Simulation summary

YAgHfS₄ (Imma), Ta-on-Hf substitution (Ta(Hf)), 12.5% Ta | r2SCAN meta-GGA | a-axis length: 7.518 angstrom | b-axis lattice constant: 7.907 angstrom | c-axis length: 10.98 angstrom | avg. dopant–NN distance (6 neighbors): 2.507 angstrom | atomic volume change ΔΩ/Ω0: -0.536 %
Y₄CSb₂ (Fmmm) | r2SCAN meta-GGA | a-axis length: 6.765 angstrom | b-axis lattice constant: 6.766 angstrom | c-axis length: 15.73 angstrom | ρ_calc: 5.638 g cm⁻³ | mean nearest-neighbor separation: 2.634 angstrom | average distance between Sb and its 9 nearest neighbours: 3.311 angstrom